Computed values

PtV$_3$Hf$_2$ (R$\bar{3}$m, #166) (+0.75% uniaxial strain along [0001]) was studied in HSEsol+SOC, where its volume equals 15.8 Å³ per atom.
Within DFT-LDA, TaVSn2 (I4mm) is found to have a volume of 19.9 Å³ per atom.
Within AM05, TiSi$_3$O$_8$ (P$\bar{4}$, #81) is found to have a volume of 17.8 Å³ per atom.
RuMo$_2$W$_3$ (P4/mmm, #123) was studied in MS0, where its volume equals 15.3 Å³ per atom.
Au$_3$Nb (P4/nmm, #129) was studied in hybrid DFT (HSE06), where its volume equals 17.7 Å³ per atom.
In$_2$Au$_2$Co (P3m1, #156) was studied in optPBE-vdW, where its volume equals 19.9 Å³ per atom.
HgCd3Te4 (Amm2) was studied in DFT (r2SCAN), where its volume equals 35.3 Å³ per atom.
ordered Mg$_{0.5}$Zn$_{0.5}$O (I4$_1$/amd, #141) (-0.75% biaxial strain in the (001) plane) was studied in PET-MAD-S 1.6+D3(BJ) (machine-learned potential), where its volume equals 9.3 Å³ per atom.